DFT results

Formula; Symmetry; Functional; Result
La4Cu5As8; Amm2; r2SCAN; "shortest Cu–As bond length 2.47 Å; shortest La–As bond length 3.11 Å"
CaIn8Mg2; C2/m; r2SCAN; "shortest Mg–In bond length 3.11 Å; smallest indium–indium separation d_min 3.17 Å; shortest Ca–In bond length 3.34 Å"
Ca2O4Ti; P21/c; r2SCAN; "shortest Ti–O bond length 1.78 Å; shortest Ca–O bond length 2.26 Å"
Pd2ScSi; Pnma; r2SCAN; "shortest Pd–Si bond length 2.43 Å; shortest Sc–Si bond length 2.81 Å"
ordered SI0.5Cl0.5; P-1; r²SCAN+rVV10; "smallest sulfur–sulfur separation d_min 1.89 Å; shortest I–Cl bond length 2.57 Å"
AlMoSi; Fdd2; r2SCAN; "shortest Al–Si bond length 2.56 Å; shortest Mo–Si bond length 2.58 Å"
Li2O4Rb2Sn; C2/m; r2SCAN; "shortest Li–O bond length 1.89 Å; shortest Sn–O bond length 2.07 Å; shortest Rb–O bond length 2.94 Å"
GaLuPt; Pnma; r2SCAN; "shortest Pt–Ga bond length 2.56 Å; shortest Lu–Pt bond length 2.86 Å"